CsRbO2 (C2221), C2 order with 75% unlike pairs by DFT (r2SCAN) → volume 24.3 Å³ per atom
ZrNb2AlC2 (P63/mmc, #194) by DFT (r2SCAN) → volume 14.1 Å³ per atom